## trisilylamine adsorbed on bare Cu2O(111), coverage 0.81 per nm², reacted: split into Si3NH8 (on Cu and O) and H (on Cu), 1 Si-H bond opened
RPBE-D3//r2SCAN+rVV10 results
remark: not checked against measurements; the surface is metastable, as it has a lower form; other products may be lower
adsorption energy of the reacted state relative to the gas-phase molecule (negative if exothermic): -2.90 eV

## InGaZnO₄ (amorphous, quench rate = 3 K/ps), In atom (bonded to 5 O and 1 H; to 5 O without the defect; 2.13 Å from the defect) at interstitial H (charge -1; as H on metal; nearest metals Ga at 1.6 Å, In at 2.1 Å, Zn at 2.6 Å, Zn at 3.2 Å and Zn at 3.3 Å)
r2SCAN results
remark: such values missed their lab check, which had only other elements; a learned potential made the glass; usually not the lowest form at this charge; includes a lasting rearrangement of the glass
QCC C_Q for In-115: 214 MHz
electric field gradient asymmetry parameter: 0.46

## bare Rh(111), C atom (in C2H5S; bonded to 2 H, C and S) of reacted EtSH (split into C2H5S (on Rh) and H (on Rh)), coverage 1.01 per nm²
r2SCAN ΔSCF on r2SCAN+rVV10 geometries results
remark: not checked against measurements; other products may be lower
core-level C 1s binding-energy shift (relative to C bonded to 2 H, C and S in gaseous EtSH, after adding the adsorbate-free surface's work function): -1.50 eV
initial-state part of the C 1s shift (relative to C bonded to 2 H, C and S in gaseous EtSH, after adding the adsorbate-free surface's work function): 1.37 eV
final-state (screening) part of the C 1s shift (relative to C bonded to 2 H, C and S in gaseous EtSH, after adding the adsorbate-free surface's work function): -2.87 eV

## aqueous conversion of [WO2(HPO4)(H2PO4)(OH)(H2O)]²⁻ (distorted octahedral, singlet, ligand bound by 2 phosphoryl O, protonated at phosphoryl O ×3) to [WO2(HPO4)2]²⁻ (octahedral, singlet, ligand bound by 4 phosphoryl O, protonated at phosphoryl O ×2), balanced by liquid water; ligand, in any protonation state: phosphate
LC-ωPBE-D3(BJ)/SMD//B3LYP-D4 with no outer waters results
remark: not checked against measurements
standard Gibbs energy change (ΔG°, 25 °C): 4.0 kJ mol⁻¹

## SiIN(C(CH₃)(NCH(CH₃)₂))(CH(CH₃)₂)(ad) on the (100) face of CoSi ending in a mixed Co–Si layer
rev-vdW-DF2 results
total net Bader charge summed over the adsorbate atoms: -0.12 e
work function change upon adsorption at one adsorbate per 1.56 nm²: -1.09 eV
highest adsorbate normal-mode frequency (harmonic approximation): 3091 cm⁻¹

## quartz (silicon dioxide) (P3₂21), oxygen-hafnium pair (Oᵢ–Hf_Si), charge -1, spin 1/2, about C1 symmetry, nucleus: O with 1 Si at 1.68 Å and 1 Hf at 2.05 Å, part of the defect, 2.05 Å from the atom with the most spin
r2SCAN on HSE06 geometries results
¹⁷O quadrupole coupling constant: -5.03 MHz
spin density integrated over the atom's Voronoi cell: 0.437 electrons

## PH3 adsorbed on Si-terminated Mo3Si(110)
rev-vdW-DF2 results
remark: this method missed its lab check on binding energies
free energy of adsorption with harmonic vibrational contributions at 200 °C and 10 Pa: -0.11 eV
free energy of adsorption with harmonic vibrational contributions at 300 °C and 10 Pa: 0.13 eV
free energy of adsorption with harmonic vibrational contributions at 400 °C and 10 Pa: 0.36 eV

## gas-phase reaction GeMe3Cl → GeMe3 + Cl
CCSD(T)//PBE0-D3(BJ) results
bond dissociation enthalpy, ΔH_298: 433.8 kJ mol⁻¹

## P42/nmc tetragonal Hf₀.₅Zr₀.₅O₂, Al on 6.25% of cation sites, compensating O vacancies on 1.56% of O sites, film constrained in plane to the (001) net of the polar phase, biaxially strained by -3%, own lowest-energy orientation, alloy modeled by one Hf₁₅Zr₁₅Al₂O₆₃ SQS
r2SCAN results
remark: not checked against measurements; the tetragonal cell is distorted, and is tetragonal only on average
smallest pseudocubic lattice constant: 4.879 angstrom
median of the three pseudocubic lattice parameters: 5.103 angstrom
largest of the three pseudocubic cell lengths: 5.288 angstrom

## amorphous Ga-Zn-O with Ga:Zn = 1:1, Ga atom (bonded to 4 O; 3.73 Å from the defect) at an O vacancy holding one H (charge -1; as H on metal; the missing O was bonded to 2 Ga and 1 Zn; nearest metals Ga at 1.9 Å, Zn at 1.9 Å, Ga at 2.4 Å, Zn at 3.2 Å and Ga at 3.3 Å)
LAK on r2SCAN geometries results
remark: such values missed their lab check; a learned potential made the glass; metals trap two of the electrons, and in HSE06 such forms are almost never as stable as charge +1
NQCC C_Q for Ga-71: 15.4 MHz

## 4H-SiC (P63mc), Fe on Si's site, 4H polytype, charge -2, spin 2, on the hexagonal site of Si, about Cs symmetry, nucleus: Si with 4 C at 1.82 to 1.91 Å, 3.07 Å from the atom with the most spin, mean of 2 alike, the higher in isotropic coupling's size of 2 such
PBEsol on HSE06 geometries results
remark: sensitive to the k-mesh
spin density integrated over the atom's Voronoi cell: 0.016 electrons

## non-crystalline SiOₓ of composition x = 1.5 (Si₄₄O₆₆ cell), reaction Si-Si + NH3 → Si-NH2 + H-Si of one molecule with one Si-Si bond, at one 2.42 Å bond selected for low transition-state energy, attacked Si coordinated by 2 O and 2 Si, leaving Si by 2 O and 2 Si, its other bonds at 101°, 105° and 125° to the breaking bond
rev-vdW-DF2 on r2SCAN+rVV10 geometries results
remark: the same calculation in r2SCAN+rVV10 missed its lab check on reaction energies; the glass is a bond-switching model
Δ_rE relative to the infinitely separated molecule and glass, negative if exoergic: -0.20 eV